Calculated properties

Mn2BaAs2 [I4/mmm], neutral barium vacancy (VBa), 25-site supercell; r2SCAN+rVV10; density of states N(E) averaged over approximately EF ± 0.4 eV 0.324 states/eV per atom; total spin moment per cell 0.000 Bohr magnetons; max. atomic spin moment ms 3.572 Bohr magnetons